First-principles data

Formula	Case	Method	Remark	Segregation energy of the most favorable segregation site, with respect to an interstitial site in bulk NiSi₂ (negative for binding) [eV]
interstitial F at the coincidence interface of Si-terminated NiSi2(111) with Ta-terminated WC-type TaN(0001)	one solute atom per 0.88 nm², matched at 7:12 surface cells, rotated by 10.9°, TaN strained by -1% and -1%	RPBE	not checked against measurements; an idealized interface, with no sites tried inside the TaN	-1.63